Simulation summary

r2SCAN+rVV10 run on Ag₂KBS₃ (space group No. 2) finished: average volume per atom = 20.6 Å3/atom
r2SCAN run on SnNiMg₂ (space group No. 216) finished: magnetic moment per atom = 0.00 μ_B/atom